DFT results

Al(C2H5)2(hfac) adsorbed on Al-terminated θ-CuAl2(001), hfac: hexafluoroacetylacetonate by rev-vdW-DF2 => ΔE_ZPE,ads -0.04 eV, net adsorbate charge (Bader partitioning of the electron density) -1.88 e, adsorption-induced work function shift Δφ for a surface area of 1.83 nm² per adsorbate 0.30 eV, top harmonic vibrational frequency of the adsorbed species 3087 cm-1
Mg3Pd (P63cm), r2SCAN structure by LAK => (ρ₀λ)_a, constant mean free path 13.6 ×10⁻¹⁶ Ω m², (ρ₀λ)_c, constant mean free path 11.7 ×10⁻¹⁶ Ω m², resistivity scaling figure of merit ρλ (constant-λ approximation, from orientation-averaged σ) 12.9 ×10⁻¹⁶ Ω m²
clean (110) surface of tungsten, HfCl4 adsorbed on a full inhibitor layer of trimethylamine (bound by NMe3 → C3H8N* + ½ H2; 3.4 per nm²), less one molecule per cell,, 1.48 nm² cell by rev-vdW-DF2//r2SCAN+rVV10 (remark: not checked against measurements) => energy of molecular adsorption, with negative values meaning bound -0.48 eV
monoclinic zirconia (P21/c), Pb_Zr, in its lowest form at each charge by HSEsol (remark: not checked against measurements) => relaxation volume in charge state -2 with the Fermi level at the valence band maximum 17.2 Å3, defect relaxation volume in charge state -2 at EF = E_CBM 15.0 Å3, dΔE_f/dε for (001) in-plane biaxial strain (positive in tension), q = -2, εF = 0 at the VBM -326 meV/%, dE_f/dε (uniaxial stress ∥ [100], tensile ε > 0, q = -2, EF = E_VBM) -167 meV/%
Ruddlesden-Popper phase Sr2SnO4, stress-free by GGA-PBEsol (remark: not checked against measurements) => energy relative to 1 perovskite SrSnO3 + 1 rock-salt SrO -136.1 meV per formula unit
a-Mo48Si12C40, melt-quenched, atoms at rest by PBEsol + Kubo-Greenwood (remark: the same calculation in r2SCAN missed its lab check on glasses; some light atoms bonded to each other; a learned potential made the glass) => residual electrical resistivity ρ_res 183 uOhm cm
amorphous SiO2 with 4.1 OH per nm², reaction Ru(tmm)(CO)3 → Ru(tmm)(CO)2* + CO (Ru(tmm)(CO)3 = tricarbonyl(trimethylenemethane)ruthenium) at a full inhibitor layer of benzotriazole (bound by benzotriazole + OH* → C6H4N3* + H2O; 2.1 per nm²), 1.45 nm² cell, gas at 10 Pa by transition-state theory on ωB97M-V//r2SCAN+rVV10 (remark: not checked against measurements; an unconfirmed saddle; one patch of a glass that a learned potential made; the slab has a lower form; with estimated vibrations) => log10 of net reaction events per site per second at 150 °C, disregarding competing reactions -15.9, log10 of net reaction events per site per second at 250 °C, disregarding competing reactions -13.2, log10 of net reaction events per site per second at 350 °C, disregarding competing reactions -11.4
Ta (tantalum) (Im-3m), in uniaxial strain normal to (100), lateral lattice held by r²SCAN (remark: not checked against measurements; approximate; only a few wavevectors were tested) => σ_true at first loss of stability (elastic instability) 28.8 GPa, nominal tensile strain at the onset of instability 18.7 %
pristine cobalt (0001) substrate, surface Co atom (bonded to H and 9 Co; level with the adsorbate-free surface's top heavy atom; one of 4 alike) beside reacted SiH3(NiPr2) (split into C6H15NSi (on Co) and 2 × H (on Co)), coverage 1.19 per nm² by PBEsol ΔSCF on r2SCAN+rVV10 geometries (remark: its lab check passed, but had no case like this; its calibration, in a metal, may not carry over; other products may be lower; about the mean of a spin-split line) => binding energy of the Co 2p3/2 photoemission line (zero at the Fermi level, calibrated using one measured line) 778.23 eV
gaseous Al(NCO)3, name: tris(isocyanato)aluminium by ωB97M-V without VV10//ωB97X-D3(BJ) => dipole moment 0.02 D
gas-phase dissociative electron attachment e⁻ + Ga(EtCp) → Ga⁻ + EtCp by PBE0-D3(BJ)//ωB97X-D3(BJ) (remark: not checked against measurements; an atom's spin-orbit lowering may be too small) => reaction threshold energy from thermochemistry at 0 K 3.16 eV
V2H (C2/m), r2SCAN structure, axes b < a < c by r2SCAN + Boltzmann transport with a constant mean free path (remark: this method missed its lab check; the lattice has imaginary phonons at 295 K in one or more functionals) => orientation-averaged normal Hall coefficient at 295 K (low field, negative for n-type conduction) 1.54 ×10⁻¹⁰ m³/C
gaseous HfCl3(OCH2CF3)⁻, doublet, anion of: trichloro(2,2,2-trifluoroethoxo)hafnium by ωB97X-D3(BJ) => widest angle at hafnium between Hf–Cl and Hf–O bonds 149 deg
gaseous BiHMe2 by PBE0-D3(BJ) => central-atom-to-ligand Bi-H distance 1.794 Å, central-atom-to-ligand Bi-C distance 2.252 Å, intrinsic atomic orbital charge on the central Bi 0.58 e, q_Bader(Bi), central atom 0.91 e
NiCl2(10-14) surface, reaction Ni(PMe3)2* + 2 Cl* → Ni vacancy + NiCl2(PMe3)2(g) at a top Ni atom (originally bonded to 5 Cl), 1.44 nm² cell by rev-vdW-DF2//r2SCAN+rVV10 (remark: not checked against measurements; another spin state is close in energy; its electronic state is in doubt) => energy required for desorption of the etch product 1.79 eV
non-crystalline In–Ga–Zn oxide with [In]:[Ga]:[Zn] = 2:3:1, O atom (bonded to 1 In, 1 Ga and 1 Zn; 3.28 Å from the defect) at an O vacancy holding one H (charge -1; as H on metal; the missing O was bonded to 1 In, 2 Ga and 1 Zn; nearest metals Zn at 1.5 Å, Ga at 1.8 Å, Ga at 2.1 Å, Zn at 2.6 Å and In at 3.6 Å) by r²SCAN (remark: not checked against measurements; a learned potential made the glass; metals trap two of the electrons, and in HSE06 such forms are almost never as stable as charge +1; without the cell's charged background, about 0.2 eV higher per unit of positive charge; with the core hole its sign may differ) => initial-state oxygen 1s core-electron binding energy minus its mean value in the film without defects -0.09 eV, initial-state O 1s core-level binding energy shift relative to the same atom in the defect-free structure -0.26 eV
(Y, Ta)-codoped t-HfO2 (P42/nmc) with dopants on 12.5% and 12.5% of cation sites, respectively, stress-free, one quasi-random Hf24Y4Ta4O64 cell by r2SCAN+rVV10 (remark: not checked against measurements) => theoretical E_gap (counting any defect levels) 4.26 eV
bare Ru(0001) versus amorphous SiO2 with 4.1 OH per nm², initial uptake of (1,3-cyclohexadiene)(p-cymene)ruthenium after the inhibitor acetylacetone (enol) (100 Pa; a layer with a one-molecule gap in each cell wherever it stays), precursor at 10 Pa by transition-state theory on r2SCAN+rVV10 (no better than guessing on published processes) (remark: this method missed its lab check on sticking probabilities; first steps on ideal surfaces, not a film's selectivity; one patch of a glass that a learned potential made; the limits are for a further step that takes 1 s or no time; the slab has a lower form; this approach missed its lab check on selectivity; uptake on Ru(0001) is rough; uptake on SiO2 may be too low) => lower estimate of log10 of the relative uptake rate, Ru(0001) vs. SiO2, at T = 150 °C -0.5, lower estimate of log10 of the relative uptake rate, Ru(0001) vs. SiO2, at T = 250 °C -0.4, lower estimate of log10 of the relative uptake rate, Ru(0001) vs. SiO2, at T = 350 °C -0.3, upper bound for the uptake rate on Ru(0001) relative to that on SiO2, as log10, at 150 °C 5.3, upper bound for the uptake rate on Ru(0001) relative to that on SiO2, as log10, at 250 °C 6.9, upper bound for the uptake rate on Ru(0001) relative to that on SiO2, as log10, at 350 °C 8.0
ionizing electron–Ru(C6H6)(C4H6) collision producing Ru(C4H6) + C6H6⁺ + 2e in the gas phase, ligand: butadiene by B2GP-PLYP-D3(BJ)//ωB97X-D3(BJ) (remark: not checked against measurements) => reaction threshold energy from thermochemistry at 0 K 12.59 eV
Re_6 cluster supported on a WSe2 monolayer, lowest heaped or upright form by r2SCAN+rVV10 => min. d(Re–Re), intracluster 2.42 Å, nearest-neighbour distance to surface Se 2.49 Å, Bader charge transfer from the cluster to the support (positive when the cluster loses electrons) 0.84 e, net spin magnetization of the cluster by Hirshfeld partitioning 1.5 μB, adhesion energy from a single-point free-cluster reference at the supported geometry (positive if bound) 3.89 eV
CuCl2 bulk (C2/m), etch reaction CuCl2(s) + 2 PMe3(g) → CuCl2(PMe3)2(g) by rev-vdW-DF2//r2SCAN+rVV10 (remark: only r2SCAN+rVV10 has a lab check's verdict) => net reaction energy per atom removed -1.11 eV
LuNiAl4 (Cmcm), r2SCAN structure, axes a < c < b by r2SCAN + Boltzmann transport with a constant mean free path (remark: not checked against measurements) => orbital magnetoresistance with the field perpendicular to the current (three-axis average, field × mean free path = 100 T nm) 2.5 %, orbital magnetoresistance with the field perpendicular to the current (three-axis average, field × mean free path = 1000 T nm) 52 %, orbital magnetoresistance with field parallel to current (average of three axes, B times mean free path = 100 T nm) 1.7 %, orbital magnetoresistance with field parallel to current (average of three axes, B times mean free path = 1000 T nm) 26 %
bare Ru(0001), HfCl4 adsorbed on a full inhibitor layer of trimethoxy(propyl)silane (bound by Si(nPr)(OMe)3 → SiC6H15O3* + ½ H2; 1.9 per nm²), less one molecule per cell,, 1.57 nm² cell, gas at 10 Pa by transition-state theory on rev-vdW-DF2//r2SCAN+rVV10 (remark: not checked against measurements; with estimated vibrations) => log10 of the equilibrium fractional coverage by the intact molecule at 250 °C, ignoring reactions 0.0
polar orthorhombic (space group No. 29) HfO2 with Y on 6.25% of cation sites, compensating V_O on 1.56% and uncompensated V_O on 1.56% of O sites, stress-free, one quasi-random Hf30Y2O62 cell by GGA-PBEsol (remark: not checked against measurements) => VRH bulk modulus 209 GPa, Hill-averaged shear modulus 101 GPa
CCHCHCO* dissociation into CHCHC* and CO* on Rh(211) by RPBE//rev-vdW-DF2 (remark: the top lies below the separated reactants or products) => activation barrier relative to the adsorbed reactant -0.13 eV
low-density a-InGaZnO4 (ρ = 5.53 g/cm³), Ga atom (bonded to 4 O; 3.78 Å from the defect) at an O vacancy (charge +2; the missing O was bonded to 1 In, 1 Ga and 2 Zn; nearest metals Ga at 2.4 Å, In at 2.5 Å, Zn at 2.5 Å, Zn at 2.8 Å and Ga at 3.2 Å) by LAK on r2SCAN geometries (remark: such values missed their lab check; a learned potential made the glass) => gallium-71 quadrupolar coupling C_Q 25.0 MHz
Cu (copper) (Fm-3m), in compression along [110], other stresses relaxed by r²SCAN (remark: past the first instability in r2SCAN) => min. Cu-Cu distance at max. stress (neighbors defined at zero strain) 1.77 Å, largest separation of initially neighboring copper atoms at the highest stress reached 2.63 Å
the reaction SiCl3OC(CH3)(CHC(CH3)(O))* → acac* + SiCl3* on Si-terminated NiSi2(111), acac: acetylacetonate by harmonic transition-state theory on r2SCAN+rVV10//rev-vdW-DF2 (remark: the same calculation in rev-vdW-DF2 missed its lab check on barriers; only an estimate, as no saddle converged) => log10 of the reverse reaction rate per site in s⁻¹ at unit coverages and 300 °C -2.0, log10 of the reaction probability per incident gas molecule at 300 °C -2.3
SiH3* dissociation to SiH2* + H* at the (321) surface of molybdenum by optB88-vdW//rev-vdW-DF2 (remark: not checked against measurements) => ΔrE for separately adsorbed species -0.45 eV
interstitial O in amorphous In-Ga-Zn oxide (In:Ga:Zn = 10:1:1), at a site where it rests at charge 0 as a peroxide ion, with O bonded to Ga at 1.87 Å, In at 2.24 Å, and O bonded to In at 2.21 Å, In at 2.30 Å, Fermi level at the conduction band minimum, against ½O2 by HSE06 (relaxed in HSE06) (remark: a learned potential made the glass; not checked against measurements, and a related check on crystals missed; one site in one model) => charged-state formation energy (q = 0) 0.89 eV, charged-state formation energy (q = -1) 1.24 eV, charged-state formation energy (q = -2) 0.20 eV
substitutional Si on W sites at the (112)[1-10] symmetric tilt grain boundary of C11b-WSi2, substituting on the most open W site, one antisite atom per 0.82 nm² by r²SCAN (remark: not checked against measurements; the antisite atom relaxes over 1 Å off that site) => segregation energy relative to a substitutional site in bulk WSi2 (negative = favorable segregation) -2.89 eV
clean (2×1)-reconstructed Si0.5Ge0.5(001), reaction SiH4(g) → SiH3* + H* (dissociative adsorption) at the two atoms of one dimer (bare Si and bare Si), 2.46 nm² cell by r2SCAN+rVV10 (remark: not checked against measurements; one random arrangement of the alloy) => E_ads of the unreacted molecule (negative = bound) -0.52 eV, reaction energy relative to the separated reactants -2.21 eV